O2 Pb1 S1 Sn1 [P4/mmm, No. 123]
functional: SevenNet-l3i5 (machine-learned potential)
ΔE$_f$: -0.9 eV per atom

Hf2 N5 V3 [R$\bar{3}$m, No. 166]
functional: LAK
remark: doubtful: it includes the strain energy of another functional's geometry
ΔE$_f$: -1.3 eV per atom

Sc4InAlN6 [C2/m]
functional: PET-OMat-S (machine-learned potential)
ΔE$_f$: -1.4 eV per atom

Se4 Ta1 W1 [P$\bar{6}$m2, No. 187]
functional: rev-vdW-DF2
ΔE$_f$: -0.7 eV per atom

27R-silicon carbide
functional: DFT (PBE)
remark: doubtful: it includes the strain energy of another functional's geometry
ΔE$_f$: -0.2 eV per atom
measured: SiC (β, cubic, F-43m): formation enthalpy = -65.3 kJ/mol (298 K)

Pb3 S2 Se3 Te1 Zn3 [P31m, No. 157]
functional: DFT (PBEsol)
remark: doubtful: it includes the strain energy of another functional's geometry
ΔE$_f$: -0.4 eV per atom

Hf1 O4 V1 [P2$_1$/c, No. 14]
functional: DFT (PBEsol)
ΔE$_f$: -3.0 eV per atom

Mg1 O2 Sn1 [P4mm, No. 99]
functional: DFT-LDA
ΔE$_f$: -1.8 eV per atom

Ca1 Cr2 O6 Sn1 [C2, No. 5]
functional: PBE+U
ΔE$_f$: -2.4 eV per atom

TaSi3C2Ge2 [P3m1]
functional: DFT (r2SCAN)
remark: doubtful: it includes the strain energy of another functional's geometry
ΔE$_f$: 0.2 eV per atom

Sc2InN3 [C2/m]
functional: DFT-LDA
remark: doubtful: it includes the strain energy of another functional's geometry
ΔE$_f$: -1.6 eV per atom

Nb3 O8 W1 [P2/m, No. 10]
functional: DFT (r2SCAN)
remark: doubtful: it includes the strain energy of another functional's geometry
ΔE$_f$: -2.6 eV per atom

As1 Cd2 I1 [P$\bar{6}$m2, No. 187]
functional: DFT (PBEsol)
ΔE$_f$: -0.2 eV per atom

half-Heusler MgCuBi
functional: DFT (PBEsol)
ΔE$_f$: -0.1 eV per atom

S1 Se1 Zr1 [P$\bar{6}$m2, No. 187]
functional: optB88-vdW
ΔE$_f$: -1.4 eV per atom

Hf2 N5 Ti2 V1 [I4/mmm, No. 139]
functional: LAK
remark: doubtful: it includes the strain energy of another functional's geometry
ΔE$_f$: -1.6 eV per atom

ordered SrZr$_{0.5}$Ti$_{0.5}$O$_3$ [Fm$\bar{3}$m, No. 225]
functional: DFT (PBE)
ΔE$_f$: -3.2 eV per atom

C1 Ge1 Pb1 Sn1 [Pmm2, No. 25]
functional: DFT (PBE)
ΔE$_f$: 0.8 eV per atom

Ag1 Cl2 Rb1 [P4/mmm, No. 123]
functional: vdW-DF
ΔE$_f$: -1.5 eV per atom

ordered CuGa$_{0.5}$Al$_{0.5}$Se$_2$ [I$\bar{4}$, No. 82]
functional: DFT (PBEsol)
ΔE$_f$: -0.5 eV per atom

Br1 C1 Ga1 [P$\bar{3}$m1, No. 164]
functional: DFT-LDA
ΔE$_f$: -0.1 eV per atom

Y3CF5 [P-62m]
functional: DFT (PBEsol)
ΔE$_f$: -2.9 eV per atom

C2 Si1 Zr1 [P6$_3$mc, No. 186]
functional: DFT (PBE)
remark: doubtful: it includes the strain energy of another functional's geometry
ΔE$_f$: 0.0 eV per atom

LaTaO2S2 [R-3m]
functional: DFT (r2SCAN)
remark: doubtful: it includes the strain energy of another functional's geometry
ΔE$_f$: -2.4 eV per atom